Calculations on the reaction H* + H* → H2(g) (recombinative desorption) at two bonded surface atoms (Al-H and N-H) on otherwise clean AlN(10-10) surface (1.23 nm² cell) with ωB97M-V//r2SCAN+rVV10 (remark: r2SCAN+rVV10 missed its lab check on barriers) yield a reaction barrier of 2.07 eV and an energy barrier of the reverse surface reaction, from adsorbed products of 0.57 eV.

Calculations on the gas-phase reaction Ir(iPr-amd)(C2H4)2 → Ir(C2H4)2 + iPr-amd (iPr-amd: N,N'-diisopropylacetamidinato) with a collision-limit estimate on ωB97M-V//PBE0-D3(BJ) (remark: not checked against measurements; unsure, as CCSD(T) disagrees) yield an upper limit of log10 k∞ (k∞ in s⁻¹) at 200 °C of -14.8, an upper limit of log10 k∞ (k∞ in s⁻¹) at 300 °C of -8.5 and an upper limit of log10 k∞ (k∞ in s⁻¹) at 400 °C of -4.1.

With PBEsol with a finer k-mesh on r2SCAN+rVV10 geometries, we obtain for a shorted capacitor of polar (Pca21) Hf0.5Zr0.5O2 (001) between Mo(110) electrodes (8 cation planes thick, ordered alloy, bcc Mo strained to fit the film, abrupt single-domain model, polarization counted from cubic fluorite, with 1/2 H added for each outermost cation at its top interface, polarized away from the top interface) (remark: the same calculation in HSE06 missed its lab check) an electron Schottky barrier height with polarization pointing away from the interface of 1.34 eV, a φ_Bn at the interface where P points from the film into the electrode of 1.19 eV, a Φ_p (P pointing away from the interface) of 2.70 eV and a hole SBH at the interface on the head side of the polarization vector of 2.85 eV.

With r2SCAN+rVV10, we obtain for the tetragonal (P42/nmc) phase of HfO2 doped with Lu on 6.25% of cation sites, with 1.56% of the O sites vacant for charge compensation (stress-free, one quasi-random Hf30Lu2O63 cell) a density ρ of 10.562 g/cm3 and an effective polar-mode frequency of 172 cm^-1.

Calculations on fcc Cu asymmetric Σ75 grain boundary (3 -4 0)/(2 -11 10) (52.2°) with interstitial C (site ranked 1 of 70 from the most stable by a learned potential, 1.04 solute atoms per nm²) with LAK + Landauer transport (remark: the same calculation in r2SCAN missed its lab check on pure metals' clean boundaries) yield a solute-induced increase in specific grain boundary resistance of 0.065 fΩ m², a specific resistance (resistance × area) of 0.267 fΩ m², a mean electron reflectivity of 23.7 % and a Landauer conductance per unit area of 0.8896 ×10¹⁵ S/m².

Calculations on a free-standing (011) slab of monoclinic (P21/c) Hf0.5Zr0.5O2 with 8 cation layers (Hf and Zr in alternate planes, at -1.5% biaxial strain, bare) with r2SCAN+rVV10 (remark: this method missed its lab check) yield a deviation of the cation interplanar spacing d_7,8 from its bulk value (planes indexed from the higher-vacuum-level surface) of -9.5 %.

With r2SCAN+rVV10, we obtain for wurtzite AlN alloyed with B at 16.7% of the cation sites ((0001) film at -3% biaxial strain, one quasi-random Al40B8N48 cell) (remark: not checked against measurements; linear only in small strains) a piezoelectrically stiffened longitudinal sound velocity along the c axis of 10.98 km s⁻¹.

Calculations on the (O_N + B_Si) complex in beta-trisilicon tetranitride (P63/m) (charge -1, spin 1/2, on the N site with 3 Si at a mean 1.74 Å, about C1 symmetry, nucleus: N with 3 Si at 1.71 to 1.74 Å, 2.86 Å from the atom with the most spin) with HSE06 hybrid DFT (remark: this charge is never the stable one) yield a ¹⁴N isotropic hyperfine coupling constant of 18.6 MHz, a nitrogen-14 anisotropic hyperfine parameter (A∥ − a)/2 of 1.07 MHz, a quadrupolar coupling constant C_Q for nitrogen-14 of -2.15 MHz, an EFG asymmetry parameter η of 0.08, an integrated spin magnetization in the atom's Voronoi volume of 0.038 electrons and a site-projected net spin of s character (PAW sphere) of 0.006 electrons.

With ωB97M-V//ωB97X-D3(BJ), we obtain for the ionizing electron–SbH2(NH2) collision in the gas phase that yields the SbH2 cation, a neutral NH2 fragment and 2 free electrons (remark: not checked against measurements) a reaction threshold energy from thermochemistry at 0 K of 11.17 eV.

Calculations on the reaction O(surface) + Cl2(g) → 2 Cl(surface) + 1/2 O2(g) on initially bare wurtzite ZnO(10-10) after substituting 2 Cl for each of 6.0 O per nm² (1.34 nm² cell) with RPBE//r2SCAN+rVV10 (remark: not checked against measurements) yield an integral reaction energy at this coverage, averaged from zero coverage of -1.09 eV.

Calculations on the (H_i + Sn_Ge) complex in zincblende Si0.5Ge0.5 (an ordered alloy, charge -1, C3v symmetry) with r2SCAN meta-GGA (remark: the cell may be too small) yield a length of the H–Si bond at the defect center in a supercell of 64 lattice sites with single-k-point sampling of 1.584 Å and a net integrated spin magnetization of 0 μB.

Calculations on a Zn atom (neighbours O at 2.01, 2.13, 2.15, 2.26 and 2.34 Å; H at 1.71 Å; nearest metal Zn at 2.82 Å; 1.71 Å from the defect) at interstitial H (charge -1; as H on metal; nearest metals Zn at 1.7 Å, Zn at 1.7 Å, In at 2.6 Å, Zn at 2.8 Å and Zn at 3.0 Å) in a-In-Zn-O (cation ratio In:Zn = 1:3) with HSE06 on r2SCAN geometries (remark: such values missed their lab check; a learned potential made the glass; usually not the lowest form at this charge; includes a lasting rearrangement of the glass) yield a ⁶⁷Zn quadrupole coupling C_Q (eQV_zz/h) of 14.8 MHz and an EFG asymmetry parameter η of 0.52.

With r2SCAN+rVV10, we obtain for a free-standing (001) slab of polar orthorhombic (Pca21) HfO2 with 6 cation layers (polar axis c, 1×2 cell, with 2 × (OH⁻ added on the positive face and H⁺ added on the negative face), doped with 1 La for Hf and 1 F for O per 52 Å² cell, dopants in the outermost cation layer at the polarization's positive face) (remark: not checked against measurements) a solution energy (taking up hexagonal La2O3 and HF and giving off monoclinic HfO2 and H2O) of -2.478 eV per La.

Calculations on the oxidation of the Si-Ge bond in the SiGe cluster model SiH2(OH)-GeH3 by aqueous peracetic acid (3 further explicit waters, etchant at 1 mol/L, multistep oxidation) with B3LYP-D4/C-PCM (remark: this method missed its lab check; ωB97M-V's barriers for Ge and SiGe are far above those from measured etch rates) yield a Gibbs free energy at 25 °C of the upper point relative to the lower point (points taken from the ωB97M-V barrier) of 63.6 kJ mol⁻¹.

Calculations on the gas-phase dissociation NO → N + O with CCSD(T)//ωB97X-D3(BJ) (remark: not checked against measurements) yield a bond dissociation energy (BDE) at 0 K of 6.35 eV.

With LAK on r2SCAN geometries, we obtain for an O atom (bonded to 1 In and 2 Ga; to 1 In and 3 Ga without the defect; 1.86 Å from the defect) at an O vacancy holding one H (charge +1; as H on metal; the missing O was bonded to 2 Ga and 1 Zn; nearest metals Zn at 2.2 Å, Ga at 2.2 Å, Ga at 2.4 Å, Zn at 2.8 Å and Ga at 3.2 Å) in InGaZnO4 in the amorphous state (remark: such values missed their lab check; a learned potential made the glass) a C_Q(¹⁷O) of -4.44 MHz.

With r2SCAN meta-GGA, we obtain for wurtzite ZnO with La on 12.5% of the cation sites and compensating vacancies on 6.25% of the cation sites (stress-free, one quasi-random Zn39La6O48 cell) (remark: not checked against measurements) an ε_⊥(0) relative to c at fixed strain of 12.67 and an ε_∥(0) for E ∥ c at fixed strain of 12.60.

Calculations on self-trapped holes (a peroxide at charge +2) in amorphous In-Zn oxide (In:Zn = 1:5) (on atoms within a few Å of an O site at the top of the valence band, originally bonded to Zn at 1.93 Å, Zn at 1.94 Å, Zn at 1.97 Å, Zn at 2.49 Å) with HSE06 (relaxed in HSE06) (remark: a learned potential made the glass; not checked against measurements, and a related check on crystals missed; one site in one model) yield a U_eff of -0.42 eV.

With transition-state theory on r2SCAN+rVV10, we obtain for the reaction [C5H9N2]* + RuO4 → [C5H9N2]O2RuO2* at a full inhibitor layer of 1,3-dimethylimidazol-2-ylidene (bound by IMe + H* → C5H9N2*; 0.7 per nm²) on methylated a-SiO2 slab modeling SiOCH, bearing 2.8 Si-CH3 groups and 1.4 OH groups per nm² (1.45 nm² cell, gas at 10 Pa) (remark: not checked against measurements; a product has no bond to the surface, and might desorb; an unconfirmed saddle; one patch of a glass that a learned potential made; the slab may have a lower form; with estimated vibrations) a common logarithm of the rate coefficient for the reverse process (per second) at 250 °C of 0.6.

Calculations on an O atom (bonded to 3 In and 1 Ga; 3.25 Å from the defect) at an O vacancy (charge 0; the missing O was bonded to 2 In, 1 Ga and 1 Zn; nearest metals Ga at 1.5 Å, In at 1.9 Å, Zn at 2.0 Å, In at 2.6 Å and Ga at 3.0 Å) in a-InGaZnO (In:Ga:Zn = 3:1:2) with r2SCAN meta-GGA (remark: such values missed their lab check; a learned potential made the glass) yield a C_Q(¹⁷O) of -2.64 MHz and an EFG asymmetry parameter η of 0.50.

Calculations on the ionizing electron–CoH(CO)4 collision producing CoH(CO)3 + CO⁺ + 2e in the gas phase with ωB97M-V//ωB97X-D3(BJ) (remark: not checked against measurements) yield a reaction threshold energy from thermochemistry at 0 K of 15.56 eV.

Calculations on the gas-phase proton-transfer reaction NbBr5 + HCl → NbBr4Cl + HBr with ωB97M-V//ωB97X-D3(BJ) (remark: this method missed its lab check on activation energies) yield a H(TS) − H(separated reactants) at 298 K on the singlet (S = 0) surface of 21.1 kJ mol⁻¹.

With DFT (PBEsol), we obtain for Y_Zr in the TiN(001)/m-ZrO2(010)/TiN(001) stack with 5.5 excess O per nm² (2.9 Å from the electrode's outer plane at interface 1, at a site bonded to 7 O, 9.2×10¹³ per cm²) (remark: one site in one model; only its sign was checked against measurements) a change in electron barrier height, ΔΦ_B,n (positive = higher EWF) of 0.11 eV.

With harmonic transition-state theory on rev-vdW-DF2, we obtain for the reaction SiCl* → Cl* + Si* on Si-terminated HfSi(210) (axes b < c < a) (remark: this method missed its lab check on barriers) a log10 k_f(200 °C) in s⁻¹ of 11.3, a log10 k_f(300 °C) in s⁻¹ of 11.6, a log10 k_f(400 °C) in s⁻¹ of 11.8 and a log10 of the reverse rate constant in s⁻¹ at 300 °C, per site at unit coverages of 7.1.

Calculations on the reaction O-H* + Ru(EtCp)2 → O-Ru(EtCp)* + EtCpH (Ru(EtCp)2 = bis(ethylcyclopentadienyl)ruthenium) at a full inhibitor layer of butanethiol (bound by BuSH + OH* → C4H9S* + H2O; 5.7 per nm²), less one molecule per cell, on wurtzite CoO(0001) with 5.7 bridging OH per nm² (a model of cobalt's native oxide) (1.40 nm² cell) with optB88-vdW//r2SCAN+rVV10 (remark: not checked against measurements; a structure isn't fully relaxed; from a constrained structure, not a true saddle; this method nearly closes the oxide's gap) yield a saddle-point energy relative to the isolated reactants of 5.01 eV, a surface reaction barrier starting from the adsorbed state of 5.81 eV and an inhibitor-induced shift in transition-state energy (inhibited minus uninhibited surface, each at its best site) of 4.38 eV.

Calculations on AlH3Cl(ads) + TiCl3(ads) → TiHCl3(ads) + AlH2Cl(ads) on Al-terminated γ-TiAl(110) with optB88-vdW//rev-vdW-DF2 (remark: the same calculation in rev-vdW-DF2 missed its lab check; a bond is so stretched that an adsorbate may be little more than its pieces) yield an activation barrier from reactants adsorbed at infinite separation of 0.12 eV.

Calculations on tetragonal LiGe (I41/a) (r2SCAN structure) with LAK (remark: its Fermi surface is small, so slight doping could change this greatly) yield a mean Fermi velocity v_F of 3.56 ×10⁵ m/s.

With r2SCAN+rVV10//rev-vdW-DF2, we obtain for AlBr adsorbed on the Mo (321) facet (remark: the same calculation in rev-vdW-DF2 missed its lab check on binding energies; some starts fell apart, so it may be short-lived) a Gibbs adsorption energy within the harmonic approximation at 200 °C and 10 Pa of -3.16 eV, a Gibbs adsorption energy within the harmonic approximation at 300 °C and 10 Pa of -2.92 eV and a Gibbs adsorption energy within the harmonic approximation at 400 °C and 10 Pa of -2.67 eV.

With r2SCAN meta-GGA, we obtain for an O atom (neighbours Ga at 1.84 Å (which has 4 O), Ga at 1.87 Å (3 O), Zn at 1.96 Å (3 O); 3.02 Å from the defect) at an O vacancy holding two H (charge +1; as H2; the missing O was bonded to 2 Ga and 2 Zn; nearest metals Ga at 1.9 Å, Zn at 2.4 Å, Zn at 3.0 Å, Zn at 3.0 Å and Ga at 3.1 Å) in a-Ga-Zn-O (cation ratio Ga:Zn = 1:1) (remark: not checked against measurements; a learned potential made the glass; this form is never the stable one in HSE06) an isotropic component of the ¹⁷O hyperfine tensor of -157 MHz, a ¹⁷O hyperfine tensor eigenvalue closest to zero of -147 MHz, an intermediate-magnitude principal value of the ¹⁷O hyperfine tensor of -147 MHz and a largest-magnitude principal value of the ¹⁷O hyperfine tensor of -177 MHz.

Calculations on I on Te's site in ZnTe (F-43m) with G₀W₀@r2SCAN + r2SCAN+rVV10 relaxation energies (remark: spin-orbit coupling matters here, and is left out; not converged with the cell's size; not checked against measurements) yield a (+/-) defect level above the top of the valence band of 2.36 eV.

With harmonic transition-state theory on RPBE//rev-vdW-DF2, we obtain for W(CH3)3(a) → W(CH3)2(a) + CH3(a) at the Si-terminated WSi2(112) surface, tetragonal polymorph (remark: the saddle has no imaginary mode on a rigid slab; further bonds break past the saddle) a log10 k_f(200 °C) in s⁻¹ of 9.7, a log10 k_f(300 °C) in s⁻¹ of 10.2, a log10 k_f(400 °C) in s⁻¹ of 10.6 and a log10 of the reverse rate constant in s⁻¹ at 300 °C, per site at unit coverages of -7.4.

With PW6B95-D3(BJ)//ωB97X-D3(BJ), we obtain for the gas-phase reaction Si(CH3)3(N(CH3)2) + Si(O)(OSiH3)3 → Si(CH2)(CH3)2(N(CH3)2) + Si(OH)(OSiH3)3 (second reactant: a molecular model of a non-bridging oxygen, which is an Si-O radical; surface modeled: silica) (remark: not checked against measurements) an activation enthalpy at 298 K relative to the separated reactants on the doublet surface of -37.7 kJ mol⁻¹.